Simulation summary

Calculations on VPtSi [P6_3/mmc, no. 194] with r2SCAN yield an E_f of -0.65 eV per atom.
Calculations on LuGa3Al2 [P-3m1, no. 164] with r2SCAN-L yield an E_f of -0.23 eV per atom.
Calculations on Pb2Si3Ge3 [Cm] with HSE06 yield an E_f of 0.26 eV per atom.
Calculations on Sr2Ca2Pb2P2BiSb [Cm] with HSE06 yield an E_f of -0.73 eV per atom.
With OFR2, we obtain for CaMgLaAg [F-43m, no. 216] an E_f of -0.15 eV per atom.
Calculations on Ta2Ni4Al3Ga3 [I4/mmm, no. 139] with MACE-MPA-0 (machine-learned potential) yield an E_f of -0.42 eV per atom.
With AM05, we obtain for Mg3ZnO4 [Cmmm, no. 65] an E_f of -2.43 eV per atom.
Calculations on MgPbSn2Te4 [P2/m] with BEEF-vdW yield an E_f of -0.43 eV per atom.